HgCd2SeS2 (Cmc21) / r²SCAN+rVV10 shifted to the HSE06 gap / refractive index at 589 nm (along a) 2.66 / refractive index at 589 nm (along b) 2.67 / refractive index at 589 nm (along c) 2.72
Na3Sc2TcO6 (C2/m) / r²SCAN shifted to the HSE06 gap / refractive index at 589 nm (nearly perpendicular to the ab plane) 1.90 / refractive index at 589 nm (at 3° from a) 2.09 / refractive index at 589 nm (along b) 2.17
CsKPbCl4 (I4mm) / r²SCAN+rVV10 shifted to the HSE06 gap / refractive index at 589 nm (across c) 1.85 / refractive index at 589 nm (along c) 1.79
K3Sr2SbO6 (C2/m) / r²SCAN shifted to the HSE06 gap / refractive index at 589 nm (nearly perpendicular to the ab plane) 1.76 / refractive index at 589 nm (at 3° from a) 1.79 / refractive index at 589 nm (along b) 1.79